First-principles data

| formula | system | method | remark | reaction energy relative to isolated adsorbed species, without coadsorbate interactions [eV] |
|---|---|---|---|---|
| surface step MoF* + H* → Mo* + HF* on a Mo(111) surface | - | RPBE//rev-vdW-DF2 | this method puts whole depositions too far uphill | 1.75 |
| reaction Ru(C6H6)(chd)* → Ru(cyclo[CCHCHCHCHCH])(chd)* + H* on Ru(10-15) | chd: 1,3-cyclohexadiene | r2SCAN+rVV10//rev-vdW-DF2 | this method puts whole depositions too far uphill | -2.05 |